## orthorhombic FKNb<sub>2</sub>O<sub>6</sub>Sr (space group Immm, orthorhombic)
GLLB-SC results
calculated E<sub>g</sub> (GLLB-SC): 4.23 eV